DFT results

Formula  Symmetry  Case  Theory  Remark  ab-plane electron-phonon resistivity at room temperature [μΩ cm]  Phonon-induced electrical resistivity in the c direction at room temperature [μΩ cm]  Dimensionless electron–phonon coupling λel-ph  Electron mean free path λ (300 K) [nm]
TiAg  P-6m2  -  PBEsol  -  41.64  113.1  0.476  3.963
Ru2HfSi2  I4/mmm  -  r2SCAN  -  26.54  14.11  0.438  6.700
AlYGe  P-6m2  -  PBEsol  -  30.19  35.76  0.162  16.75
strontium disilicide  P6_3mc  -  r2SCAN  doubtful  31.77  29.80  0.126  24.71
PdIrNb2  P4/mmm  -  r2SCAN  doubtful  18.73  24.75  0.844  4.968
Ta2NiAl3  P63/mmc  at 20 GPa  r2SCAN  -  22.87  6.336  0.119  18.65
Al2La2S  R-3m  on the lattice of La2Al2Se  PBEsol  -  50.28  51.79  0.307  7.786
ordered Hf0.5Ti1.5Pd  P4mm  -  r2SCAN  -  18.50  33.53  0.391  6.791